[HSE06] Zn_Ga near the interface of Al2O3-capped, cation-terminated In0.5Ga0.5As(001), 3.4 Å into the In0.5Ga0.5As from interface 1, the upper cation-terminated (001) face of In0.5Ga0.5As against Al2O3 (remark: one site in one model; shallow levels aren't counted): stable charge state across the In0.5Ga0.5As band gap = -1 e